Simulation summary

rev-vdW-DF2//r2SCAN+rVV10 gives the reaction H(g) → H(surface) on H-adsorbed wurtzite ZnO(10-10) (17.9 atoms/nm², initially bare) (simulation cell with a 1.34 nm² cross-section parallel to the surface) (remark: not checked against measurements; a rebuilt layer, which a real surface needn't reach) a coverage-averaged reaction energy, 0 → this coverage of -2.56 eV.